DFT results

Zn6S5Te [C2]
functional: PBEsol
conduction-band effective mass: 0.15 m0